AlClI2 on Al/Co-terminated CoAl(110) with 6.6 preadsorbed Cl atoms/nm² (supercell area of 0.91 nm²) was studied in rev-vdW-DF2 (remark: the layer rearranges into a higher form than its reference, and a lower one may exist), where its shortest interfacial Al–Co bond, adsorbate Al to surface Co equals 2.37 Å, its shortest adsorbate-surface Al-Al bond length equals 3.05 Å, its shortest interfacial Cl–Al bond, adsorbate Cl to surface Al equals 2.44 Å, its shortest interfacial I–Al bond, adsorbate I to surface Al equals 2.87 Å, its d(Al–Cl) in the adsorbate equals 2.30 Å and its longest intra-adsorbate Al-I bond length equals 2.68 Å.